Simulation summary

Pd₆GeSi₂ (P6̄, #174), at 6 GPa by PW91 => volume per atom 14.3 Å3/atom
Hf₄CN₃ (I4/mmm, #139), at 16 GPa by r2SCAN => density of electronic states g(E) within roughly 0.2 eV on either side of the Fermi level 0.234 states/eV per atom
NbVO₅ (Cm, #8), +2.4% biaxial strain in the (010) plane by MACE-MPA-0 (machine-learned potential) => energy difference ΔE with respect to the unstrained lattice 7.918 meV/atom, average in-plane normal stress (+ tensile, − compressive) 3.545 GPa
Ba2ZrTiO6 (P4/mmm), at 4 GPa by PBEsol => ΔV/V_0 -2.234 %
Cd₃BeSe₃Te (P3m1, #156) by PBEsol+D3(BJ) => formation energy -0.43 eV per atom
ordered Al₀.₇₅In₀.₂₅ (Pm3̄m, #221) by LDA => calculated E_g 0.00 eV
ordered Ta₀.₅Nb₀.₅Sb (Imm2, #44) by PBEsol => softest optical mode frequency at q = 0 (negative if unstable) 107.5 cm^-1
BaPd₂CTe (P4mm, #99) by PET-MAD-S 1.6 (machine-learned potential) => softest optical mode frequency at q = 0 (negative if unstable) 63.36 cm^-1